We ran r²SCAN on an O atom (bonded to 4 In; 3.56 Å from the defect) at an O vacancy (charge +2; the missing O was bonded to 3 In; nearest metals In at 2.0 Å, In at 2.0 Å, In at 2.2 Å, In at 3.4 Å and In at 3.4 Å) in amorphous In-Zn oxide (In:Zn = 2:1) (remark: not checked against measurements; a learned potential made the glass; without the cell's charged background, about 0.2 eV higher per unit of positive charge; with the core hole its sign may differ) and found that its initial-state contribution to the O 1s binding energy shift from the average over O atoms in the defect-free film is 0.23 eV and its change in the atom's initial-state O 1s binding energy on introducing the defect is 0.27 eV.

When an O atom (bonded to 1 In and 3 Ga; 2.90 Å from the defect) at an O vacancy holding one H (charge +1; as H on metal; the missing O was bonded to 2 In and 2 Ga; nearest metals Ga at 1.8 Å, In at 2.2 Å, Ga at 2.3 Å, In at 2.4 Å and Ga at 3.4 Å) in amorphous In-Ga-O with In:Ga = 2:1 is calculated with r²SCAN (remark: not checked against measurements; a learned potential made the glass; the structure isn't a minimum in HSE06; without the cell's charged background, about 0.2 eV higher per unit of positive charge; with the core hole its sign may differ), the initial-state contribution to the O 1s binding energy shift from the average over O atoms in the defect-free film is 0.05 eV and the change in the atom's initial-state O 1s binding energy on introducing the defect is 0.05 eV.

When an O atom (bonded to 1 In, 1 Ga and 2 Zn; 3.17 Å from the defect) at interstitial H (charge -1; as a hydroxyl; nearest metals In at 2.4 Å, In at 2.6 Å, Zn at 2.6 Å, Zn at 2.8 Å and Ga at 2.9 Å) in a-InGaZnO4 (cooling rate 270 K/ps) is calculated with r²SCAN (remark: not checked against measurements; a learned potential made the glass; it may ionize in a larger cell; metals trap two of the electrons, and in HSE06 such forms are almost never as stable as charge +1; includes a lasting rearrangement of the glass; without the cell's charged background, about 0.2 eV higher per unit of positive charge; with the core hole its sign may differ), the initial-state contribution to the O 1s binding energy shift from the average over O atoms in the defect-free film is 0.25 eV and the change in the atom's initial-state O 1s binding energy on introducing the defect is -0.11 eV.

We ran r²SCAN on an O atom (bonded to 2 In and 2 Ga; to 1 In and 2 Ga without the defect; 2.81 Å from the defect) at an O vacancy (charge +2; the missing O was bonded to 1 In and 2 Ga; nearest metals Ga at 1.8 Å, Ga at 2.3 Å, In at 2.5 Å, In at 3.1 Å and In at 3.4 Å) in amorphous In-Ga-O with In:Ga = 1:1 (remark: not checked against measurements; a learned potential made the glass; without the cell's charged background, about 0.2 eV higher per unit of positive charge; with the core hole its sign may differ) and found that its initial-state contribution to the O 1s binding energy shift from the average over O atoms in the defect-free film is 0.33 eV and its change in the atom's initial-state O 1s binding energy on introducing the defect is 0.02 eV.

We ran r²SCAN on an O atom (bonded to 2 Ga and 2 Zn; 3.52 Å from the defect) at interstitial H (charge -1; as a hydroxyl; nearest metals Zn at 2.5 Å, Ga at 2.5 Å, Zn at 2.6 Å, Zn at 2.7 Å and Zn at 3.0 Å) in amorphous Ga-Zn-O with Ga:Zn = 1:2 (remark: not checked against measurements; a learned potential made the glass; metals trap two of the electrons, and in HSE06 such forms are almost never as stable as charge +1; includes a lasting rearrangement of the glass; without the cell's charged background, about 0.2 eV higher per unit of positive charge; with the core hole its sign may differ) and found that its initial-state contribution to the O 1s binding energy shift from the average over O atoms in the defect-free film is 0.54 eV and its change in the atom's initial-state O 1s binding energy on introducing the defect is 0.43 eV.

When an O atom (bonded to 3 Ga; 2.74 Å from the defect) at an O vacancy with one H 2.4 Å away (charge -1; as H on metal; the missing O was bonded to 4 Ga; the metals nearest to the vacant site are Ga at 1.2 Å, Ga at 1.5 Å, Ga at 3.2 Å, Ga at 3.4 Å and Ga at 3.4 Å) in amorphous Ga2O3 is calculated with r²SCAN (remark: not checked against measurements; a learned potential made the glass; metals trap two of the electrons; without the cell's charged background, about 0.2 eV higher per unit of positive charge; with the core hole its sign may differ), the initial-state contribution to the O 1s binding energy shift from the average over O atoms in the defect-free film is 0.38 eV and the change in the atom's initial-state O 1s binding energy on introducing the defect is 0.39 eV.

We ran r²SCAN on an O atom (bonded to 1 In, 1 Ga and 2 Zn; 3.69 Å from the defect) at an O vacancy holding one H (charge -1; as H on metal; the missing O was bonded to 1 In, 2 Ga and 1 Zn; nearest metals Zn at 1.6 Å, Ga at 2.0 Å, Ga at 2.1 Å, In at 2.5 Å and Ga at 2.9 Å) in amorphous InGaZnO_x (In/Ga/Zn molar ratio 2/3/1) (remark: not checked against measurements; a learned potential made the glass; it may ionize in a larger cell; metals trap two of the electrons, and in HSE06 such forms are almost never as stable as charge +1; without the cell's charged background, about 0.2 eV higher per unit of positive charge; with the core hole its sign may differ) and found that its initial-state contribution to the O 1s binding energy shift from the average over O atoms in the defect-free film is -0.02 eV and its change in the atom's initial-state O 1s binding energy on introducing the defect is -0.07 eV.

When an O atom (bonded to 2 In and 1 Ga; to 2 In, 1 Ga and 1 Zn without the defect; 2.61 Å from the defect) at an O vacancy holding one H (charge -1; as H on metal; the missing O was bonded to 1 In, 1 Ga and 2 Zn; nearest metals In at 2.0 Å, Zn at 2.0 Å, Zn at 2.1 Å, Ga at 2.2 Å and Zn at 3.4 Å) in amorphous InGaZnO_x (In/Ga/Zn molar ratio 1/1/2) is calculated with r²SCAN (remark: not checked against measurements; a learned potential made the glass; metals trap two of the electrons, and in HSE06 such forms are almost never as stable as charge +1; without the cell's charged background, about 0.2 eV higher per unit of positive charge; with the core hole its sign may differ), the initial-state contribution to the O 1s binding energy shift from the average over O atoms in the defect-free film is -0.07 eV and the change in the atom's initial-state O 1s binding energy on introducing the defect is 0.09 eV.

We ran r²SCAN on an O atom (bonded to 2 In, 1 Ga and 1 Zn; 3.84 Å from the defect) at interstitial H (charge +1; as a hydroxyl; nearest metals Zn at 2.4 Å, Ga at 2.4 Å, In at 2.4 Å, Zn at 2.6 Å and In at 2.7 Å) in amorphous In-Ga-Zn oxide (In:Ga:Zn = 2:1:3) (remark: not checked against measurements; a learned potential made the glass; includes a lasting rearrangement of the glass; without the cell's charged background, about 0.2 eV higher per unit of positive charge; with the core hole its sign may differ) and found that its initial-state contribution to the O 1s binding energy shift from the average over O atoms in the defect-free film is 0.27 eV and its change in the atom's initial-state O 1s binding energy on introducing the defect is 0.19 eV.

We ran r²SCAN on an O atom (bonded to 3 In and 1 Zn; 3.22 Å from the defect) at an O vacancy holding one H (charge -1; as H on metal; the missing O was bonded to 2 In and 2 Zn; nearest metals Zn at 1.8 Å, In at 1.9 Å, In at 1.9 Å, Zn at 2.5 Å and Zn at 3.1 Å) in amorphous In-Ga-Zn oxide (In:Ga:Zn = 5:1:6) (remark: not checked against measurements; a learned potential made the glass; the structure isn't a minimum in HSE06; metals trap two of the electrons, and in HSE06 such forms are almost never as stable as charge +1; without the cell's charged background, about 0.2 eV higher per unit of positive charge; with the core hole its sign may differ) and found that its initial-state contribution to the O 1s binding energy shift from the average over O atoms in the defect-free film is -0.10 eV and its change in the atom's initial-state O 1s binding energy on introducing the defect is -0.35 eV.

When an O atom (bonded to 3 In and 1 Zn; 3.54 Å from the defect) at interstitial H (charge +1; as a hydroxyl; nearest metals Zn at 2.4 Å, Zn at 2.5 Å, Zn at 2.5 Å, Zn at 2.6 Å and In at 2.7 Å) in amorphous In-Zn-O with In:Zn = 1:5 is calculated with r²SCAN (remark: not checked against measurements; a learned potential made the glass; without the cell's charged background, about 0.2 eV higher per unit of positive charge; with the core hole its sign may differ), the initial-state contribution to the O 1s binding energy shift from the average over O atoms in the defect-free film is -0.01 eV and the change in the atom's initial-state O 1s binding energy on introducing the defect is 0.10 eV.

We ran r²SCAN on an O atom (neighbours In at 2.15 Å (which has 6 O), In at 2.16 Å (5 O), In at 2.18 Å (6 O), In at 2.31 Å (5 O); 2.44 Å from the defect) at an O vacancy holding one H (charge +1; as H on metal; the missing O was bonded to 4 In; nearest metals In at 2.1 Å, In at 2.2 Å, In at 2.2 Å, In at 2.4 Å and In at 3.8 Å) in amorphous In-Zn-O with In:Zn = 5:1 (remark: not checked against measurements; a learned potential made the glass; includes a lasting rearrangement of the glass; without the cell's charged background, about 0.2 eV higher per unit of positive charge; with the core hole its sign may differ) and found that its initial-state contribution to the O 1s binding energy shift from the average over O atoms in the defect-free film is 0.45 eV and its change in the atom's initial-state O 1s binding energy on introducing the defect is 0.24 eV.

We ran r²SCAN on an O atom (bonded to 1 Ga and 2 Zn; 1.83 Å from the defect) at interstitial H (charge +1; as a hydroxyl; nearest metals Ga at 2.4 Å, Zn at 2.5 Å, Ga at 2.6 Å, Zn at 3.1 Å and Zn at 3.1 Å) in amorphous Ga-Zn oxide (Ga:Zn = 1:1) (remark: not checked against measurements; a learned potential made the glass; includes a lasting rearrangement of the glass; without the cell's charged background, about 0.2 eV higher per unit of positive charge; with the core hole its sign may differ) and found that its initial-state contribution to the O 1s binding energy shift from the average over O atoms in the defect-free film is -0.16 eV and its change in the atom's initial-state O 1s binding energy on introducing the defect is 0.40 eV.

When an O atom (bonded to 4 Zn; 3.07 Å from the defect) at interstitial H (charge -1; as a hydroxyl; nearest metals Zn at 2.2 Å, Zn at 2.4 Å, Zn at 2.4 Å, Zn at 2.4 Å and Zn at 2.8 Å) in amorphous Ga-Zn-O with Ga:Zn = 1:5 is calculated with r²SCAN (remark: not checked against measurements; a learned potential made the glass; it may ionize in a larger cell; metals trap two of the electrons, and in HSE06 such forms are almost never as stable as charge +1; includes a lasting rearrangement of the glass; without the cell's charged background, about 0.2 eV higher per unit of positive charge; with the core hole its sign may differ), the initial-state contribution to the O 1s binding energy shift from the average over O atoms in the defect-free film is -0.13 eV and the change in the atom's initial-state O 1s binding energy on introducing the defect is -0.40 eV.

When an O atom (bonded to 4 In; to 3 In without the defect; 3.57 Å from the defect) at an O vacancy holding one H (charge -1; as H on metal; the missing O was bonded to 2 In and 1 Ga; nearest metals In at 1.6 Å, In at 2.1 Å, Ga at 2.4 Å, Zn at 3.6 Å and In at 3.9 Å) in amorphous InGaZnO_x (In/Ga/Zn molar ratio 10/1/1) is calculated with r²SCAN (remark: not checked against measurements; a learned potential made the glass; it may ionize in a larger cell; metals trap two of the electrons, and in HSE06 such forms are almost never as stable as charge +1; without the cell's charged background, about 0.2 eV higher per unit of positive charge; with the core hole its sign may differ), the initial-state contribution to the O 1s binding energy shift from the average over O atoms in the defect-free film is 0.22 eV and the change in the atom's initial-state O 1s binding energy on introducing the defect is 0.18 eV.

When an O atom (bonded to 3 In and 1 Zn; 3.87 Å from the defect) at an O vacancy with one H 2.2 Å away (charge -1; as H on metal; the missing O was bonded to 1 In and 2 Ga; the metals nearest to the vacant site are Ga at 1.0 Å, Ga at 1.8 Å, In at 2.7 Å, In at 3.0 Å and Zn at 3.4 Å) in amorphous InGaZnO_x (In/Ga/Zn molar ratio 2/1/1) is calculated with r²SCAN (remark: not checked against measurements; a learned potential made the glass; metals trap two of the electrons, and in HSE06 such forms are almost never as stable as charge +1; without the cell's charged background, about 0.2 eV higher per unit of positive charge; with the core hole its sign may differ), the initial-state contribution to the O 1s binding energy shift from the average over O atoms in the defect-free film is 0.31 eV and the change in the atom's initial-state O 1s binding energy on introducing the defect is 0.32 eV.

When an O atom (bonded to 3 In and 2 Zn; 3.32 Å from the defect) at an O vacancy holding one H (charge -1; as H on metal; the missing O was bonded to 3 In; nearest metals In at 2.1 Å, In at 2.2 Å, In at 2.3 Å, Zn at 3.1 Å and Zn at 3.2 Å) in amorphous In-Zn oxide (In:Zn = 1:1) is calculated with r²SCAN (remark: not checked against measurements; a learned potential made the glass; it may ionize in a larger cell; metals trap two of the electrons, and in HSE06 such forms are almost never as stable as charge +1; without the cell's charged background, about 0.2 eV higher per unit of positive charge; with the core hole its sign may differ), the initial-state contribution to the O 1s binding energy shift from the average over O atoms in the defect-free film is -0.05 eV and the change in the atom's initial-state O 1s binding energy on introducing the defect is 0.10 eV.

When an O atom (bonded to 1 In, 2 Ga and 1 Zn; to 1 In, 1 Ga and 1 Zn without the defect; 2.41 Å from the defect) at interstitial H (charge -1; as H on metal; nearest metals Zn at 1.7 Å, Zn at 1.7 Å, Ga at 2.6 Å, Ga at 3.1 Å and In at 3.3 Å) in amorphous InGaZnO_x (In/Ga/Zn molar ratio 1/4/1) is calculated with r²SCAN (remark: not checked against measurements; a learned potential made the glass; usually not the lowest form at this charge; without the cell's charged background, about 0.2 eV higher per unit of positive charge; with the core hole its sign may differ), the initial-state contribution to the O 1s binding energy shift from the average over O atoms in the defect-free film is 0.13 eV and the change in the atom's initial-state O 1s binding energy on introducing the defect is -0.05 eV.

When an O atom (bonded to 3 Ga; 3.92 Å from the defect) at an O vacancy (charge +2; the missing O was bonded to 3 Ga; nearest metals Ga at 1.6 Å, Ga at 2.2 Å, Ga at 2.6 Å, Ga at 3.3 Å and Ga at 3.4 Å) in amorphous Ga-Zn-O with Ga:Zn = 5:1 is calculated with r²SCAN (remark: not checked against measurements; a learned potential made the glass; includes a lasting rearrangement of the glass; without the cell's charged background, about 0.2 eV higher per unit of positive charge; with the core hole its sign may differ), the initial-state contribution to the O 1s binding energy shift from the average over O atoms in the defect-free film is -0.14 eV and the change in the atom's initial-state O 1s binding energy on introducing the defect is -0.42 eV.

When an O atom (neighbours Ga at 1.86 Å (which has 5 O), Ga at 1.89 Å (5 O), In at 2.11 Å (6 O)) in amorphous In-Ga-O with In:Ga = 1:5 (undefected host, quenched structure no. 4) is calculated with r²SCAN (remark: not checked against measurements; a learned potential made the glass), the initial-state contribution to the O 1s binding energy shift from the average over O atoms in the defect-free film is -0.46 eV.

We ran r²SCAN on an O atom (bonded to 1 In and 2 Ga; 3.34 Å from the defect) at an O vacancy (charge +2; the missing O was bonded to 1 In, 1 Ga and 1 Zn; nearest metals Zn at 2.5 Å, In at 2.8 Å, Ga at 2.9 Å, Ga at 3.2 Å and Zn at 3.3 Å) in amorphous InGaZnO_x (In/Ga/Zn molar ratio 1/2/1) (remark: not checked against measurements; a learned potential made the glass; without the cell's charged background, about 0.2 eV higher per unit of positive charge; with the core hole its sign may differ) and found that its initial-state contribution to the O 1s binding energy shift from the average over O atoms in the defect-free film is 0.39 eV and its change in the atom's initial-state O 1s binding energy on introducing the defect is 0.19 eV.

We ran r²SCAN on an O atom (bonded to 1 Ga and 2 Zn; 2.75 Å from the defect) at interstitial H (charge +1; as a hydroxyl; nearest metals Ga at 2.3 Å, Zn at 2.6 Å, Zn at 2.6 Å, Ga at 3.1 Å and Zn at 3.1 Å) in amorphous Ga-Zn oxide (Ga:Zn = 2:1) (remark: not checked against measurements; a learned potential made the glass; without the cell's charged background, about 0.2 eV higher per unit of positive charge; with the core hole its sign may differ) and found that its initial-state contribution to the O 1s binding energy shift from the average over O atoms in the defect-free film is -0.51 eV and its change in the atom's initial-state O 1s binding energy on introducing the defect is 0.22 eV.

We ran r²SCAN on an O atom (bonded to 1 In, 1 Ga and 2 Zn; 3.91 Å from the defect) at an O vacancy holding one H (charge -1; as H on metal; the missing O was bonded to 2 In and 1 Ga; nearest metals In at 2.0 Å, Ga at 2.2 Å, In at 2.3 Å, In at 3.4 Å and Ga at 3.6 Å) in amorphous InGaZnO_x (In/Ga/Zn molar ratio 3/1/1) (remark: not checked against measurements; a learned potential made the glass; metals trap two of the electrons, and in HSE06 such forms are almost never as stable as charge +1; without the cell's charged background, about 0.2 eV higher per unit of positive charge; with the core hole its sign may differ) and found that its initial-state contribution to the O 1s binding energy shift from the average over O atoms in the defect-free film is 0.28 eV and its change in the atom's initial-state O 1s binding energy on introducing the defect is 0.07 eV.

We ran r²SCAN on an O atom (bonded to 1 In and 2 Ga; 3.45 Å from the defect) at an O vacancy (charge 0; the missing O was bonded to 1 In and 2 Ga; nearest metals In at 1.6 Å, Ga at 1.7 Å, Ga at 2.4 Å, Ga at 3.2 Å and Ga at 3.7 Å) in amorphous In-Ga-O with In:Ga = 1:2 (remark: not checked against measurements; a learned potential made the glass; with the core hole its sign may differ) and found that its initial-state contribution to the O 1s binding energy shift from the average over O atoms in the defect-free film is 0.34 eV and its change in the atom's initial-state O 1s binding energy on introducing the defect is -0.13 eV.

We ran r²SCAN on an O atom (bonded to 2 In and 1 Ga; 3.33 Å from the defect) at interstitial H (charge -1; as H on metal; nearest metals In at 1.8 Å, Ga at 2.4 Å, Ga at 2.9 Å, In at 2.9 Å and Zn at 3.0 Å) in amorphous InGaZnO_x (In/Ga/Zn molar ratio 3/2/1) (remark: not checked against measurements; a learned potential made the glass; usually not the lowest form at this charge; without the cell's charged background, about 0.2 eV higher per unit of positive charge; with the core hole its sign may differ) and found that its initial-state contribution to the O 1s binding energy shift from the average over O atoms in the defect-free film is -0.86 eV and its change in the atom's initial-state O 1s binding energy on introducing the defect is 0.06 eV.

When an O atom (bonded to 3 In and 1 Ga; 3.05 Å from the defect) at interstitial H (charge +1; as a hydroxyl; nearest metals In at 2.5 Å, In at 2.7 Å, In at 2.9 Å, In at 3.0 Å and In at 3.1 Å) in amorphous In-Ga-O with In:Ga = 3:1 is calculated with r²SCAN (remark: not checked against measurements; a learned potential made the glass; without the cell's charged background, about 0.2 eV higher per unit of positive charge; with the core hole its sign may differ), the initial-state contribution to the O 1s binding energy shift from the average over O atoms in the defect-free film is 0.39 eV and the change in the atom's initial-state O 1s binding energy on introducing the defect is 0.03 eV.

We ran r²SCAN on an O atom (bonded to 4 In; 2.78 Å from the defect) at an O vacancy holding two H (charge +2; as one H on metal and a hydroxyl; the missing O was bonded to 4 In; nearest metals In at 2.1 Å, In at 2.3 Å, In at 2.5 Å, In at 2.6 Å and Ga at 3.3 Å) in amorphous In-Ga-Zn oxide (In:Ga:Zn = 4:1:1) (remark: not checked against measurements; a learned potential made the glass; without the cell's charged background, about 0.2 eV higher per unit of positive charge; with the core hole its sign may differ) and found that its initial-state contribution to the O 1s binding energy shift from the average over O atoms in the defect-free film is 0.27 eV and its change in the atom's initial-state O 1s binding energy on introducing the defect is 0.17 eV.

We ran r²SCAN on an O atom (bonded to 1 In, 1 Ga and 2 Zn; 3.84 Å from the defect) at an O vacancy (charge +2; the missing O was bonded to 2 In, 1 Ga and 1 Zn; nearest metals Zn at 2.2 Å, In at 2.3 Å, In at 2.3 Å, Ga at 2.9 Å and Ga at 3.2 Å) in amorphous InGaZnO_x (In/Ga/Zn molar ratio 1/3/2) (remark: not checked against measurements; a learned potential made the glass; without the cell's charged background, about 0.2 eV higher per unit of positive charge; with the core hole its sign may differ) and found that its initial-state contribution to the O 1s binding energy shift from the average over O atoms in the defect-free film is 0.27 eV and its change in the atom's initial-state O 1s binding energy on introducing the defect is 0.11 eV.